First-principles data

Crystal; Space group; experiment; Theory; Result
half-Heusler ZrNiSn; F-43m; -; r2SCAN shifted to the HSE06 gap; "static index of refraction (electronic only) 4.39; high-frequency dielectric constant ε_∞ 19.3; refractive index at a wavelength of 589 nm 4.33; energy at which direct absorption first reaches 1 per micrometre 1.24 eV; calculated absorption onset energy minus bandgap 0.66 eV; energy at which direct absorption first reaches 10 per micrometre 1.48 eV"
triclinic PdCuAg₂Cl₆; P1, triclinic; -; r2SCAN+rVV10 shifted to the HSE06 gap; "static index of refraction (electronic only) 2.29; high-frequency dielectric constant ε_∞ 5.24; refractive index at a wavelength of 589 nm 2.63; long-wavelength Δn 0.396; 589 nm birefringence 0.675; energy at which direct absorption first reaches 1 per micrometre 1.83 eV"
monoclinic IrK₃Cs₂O₆; C2/m, monoclinic; -; r2SCAN shifted to the HSE06 gap; "static index of refraction (electronic only) 2.43; high-frequency dielectric constant ε_∞ 5.90; refractive index at a wavelength of 589 nm 2.14; long-wavelength Δn 0.469; 589 nm birefringence 0.824; energy at which direct absorption first reaches 1 per micrometre 1.34 eV"
monoclinic diantimony trioxide (Sb₂O₃); C2/m, monoclinic; "Sb2O3 (listed as 6-coordinated Sb): refractive index = 2.29 (at 589 nm, mean over crystal directions); Sb2O3 (valentinite, Pccn): size of the birefringence = 0.17 (single crystal)"; r2SCAN+rVV10 shifted to the HSE06 gap; "static index of refraction (electronic only) 2.15; high-frequency dielectric constant ε_∞ 4.64; refractive index at a wavelength of 589 nm 2.24; long-wavelength Δn 0.162; 589 nm birefringence 0.184; Abbe number 18"
tetragonal K₂RbAsO₄; I4̄2m, tetragonal; -; r2SCAN shifted to the HSE06 gap; "static index of refraction (electronic only) 1.58; high-frequency dielectric constant ε_∞ 2.50; refractive index at a wavelength of 589 nm 1.60; long-wavelength Δn 0.004; 589 nm birefringence 0.004; Abbe number 52"
monoclinic C₁₄H₁₆N₁₄Zn; C2/m, monoclinic; -; r2SCAN+rVV10 shifted to the HSE06 gap; "static index of refraction (electronic only) 1.71; high-frequency dielectric constant ε_∞ 2.91; refractive index at a wavelength of 589 nm 1.74; long-wavelength Δn 0.146; 589 nm birefringence 0.163; Abbe number 32"
rhombohedral Sb₂TeS₂; R3̄m, rhombohedral; -; r2SCAN+rVV10 shifted to the HSE06 gap; "static index of refraction (electronic only) 4.66; high-frequency dielectric constant ε_∞ 21.7; refractive index at a wavelength of 589 nm 6.17; long-wavelength Δn 0.328; 589 nm birefringence 1.403; energy at which direct absorption first reaches 1 per micrometre 1.29 eV"
monoclinic HfNa₂KCl₈; P2/m, monoclinic; -; r2SCAN+rVV10 shifted to the HSE06 gap; "static index of refraction (electronic only) 2.24; high-frequency dielectric constant ε_∞ 5.00; long-wavelength Δn 1.387; 589 nm birefringence 0.738; energy at which direct absorption first reaches 1 per micrometre 1.71 eV; calculated absorption onset energy minus bandgap 0.00 eV"